r2SCAN run on (10-11) surface of hexagonal close-packed ruthenium with one adsorbed nitrogen atom per surface cell, terminated with the top layer 0.34 Å above the second layer, surface cell area 105 Å² finished: mean Ru-N bond length between added atoms and the substrate = 2.05 Å